La2Ni3ZnSb4 (P-4m2), +1% uniaxial strain along [110], other dimensions held | DFT-PBEsol | mean distance to the nearest neighbour 2.703 Å | shortest distance from Sb to its first shell of neighbours 2.487 Å | longest distance from Sb to its first shell of neighbours 2.639 Å
tetragonal zinc molybdate (I4_1/a) | DFT-r2SCAN (remark: doubtful) | lattice constant a 4.805 Å | lattice constant c 11.65 Å | mean distance to the nearest neighbour 1.832 Å
CsCdInCl6 (P312) | DFT-HSE06 | theoretical smallest direct gap 5.133 eV
tetragonal MgMnSi (P4/nmm), ε_[001] = +2.4%, uniaxial | PET-OMat-S (machine-learned potential) | volume 15.7 Å³ per atom